Computed values

Formula & Space group & System & Method & Result \\
\hline
ZrRh2 & Pnma & (001) surface, sites: 1 & RPA, on RPBE's structures & adsorption energy of OH in the RPA -0.94 eV \\
RhSn2 & I4/mcm & (110) surface & RPA, on RPBE's structures & adsorption energy of OH in the RPA 0.26 eV; adsorption energy of O in the RPA 0.55 eV; adsorption energy of O less that of OH in the RPA 0.29 eV \\
NiGe$_{2}$ (nickel digermanide) & #64 & (110) facet & RPA, on RPBE's structures & adsorption energy of OH in the RPA -0.14 eV \\